DFT results

IrRh4 (I4/m, no. 87) / PBEsol / bulk elastic modulus: 315 GPa
RbNa2Ag3P2 (R-3m) / PET-OMAD-S (machine-learned potential) / bulk elastic modulus: 33 GPa
N4S3SeSr10 (P1, no. 1), -3% biaxial strain in the (010) plane, other dimensions held / rev-vdW-DF2 / electron effective mass: 0.29 m_e
Ag5TaZn4 (P4/mmm, no. 123) / HSE06 / cell volume per atom: 16.3 A^3/atom
CoNi5 (P4/mmm, no. 123) / PET-OMat-S (machine-learned potential) (remark: without LO-TO splitting) / top zone-centre optical mode: 285 1/cm
WC-type CMo, +0.75% biaxial strain in the (0001) plane / r2SCAN / out-of-plane strain normal to (0001): -0.288 %
PdCu2Si (Amm2) / PBEsol / formation energy from the elements: -0.26 eV/atom
CaZn2O3 (Immm) / LDA / bulk elastic modulus: 156 GPa